Computed values

- amorphous form of InGaZnO4, O atom (neighbours Ga at 1.85 Å (which has 4 O), Ga at 1.86 Å (4 O), In at 2.13 Å (4 O); 2.95 Å from the defect) at an O vacancy (charge 0; the missing O was bonded to 3 In and 1 Ga; nearest metals In at 1.5 Å, In at 2.1 Å, Ga at 2.5 Å, In at 2.8 Å and Ga at 3.5 Å), smeared by 1 eV, energy axis anchored to the peak position measured for ZnO: LAK with a full core hole on r²SCAN geometries (remark: such values missed their lab check; a learned potential made the glass) onset of the O K-edge absorption (where the cross-section reaches 0.25 Mb) 532.30 eV, centroid of the O K-edge absorption (over 528 to 548 eV) 538.77 eV, peak energy of the O K-edge absorption (1st of 4 peaks) 534.4 eV, peak energy of the O K-edge absorption (2nd of 4 peaks) 537.3 eV, peak energy of the O K-edge absorption (3rd of 4 peaks) 542.4 eV, peak energy of the O K-edge absorption (4th of 4 peaks) 546.2 eV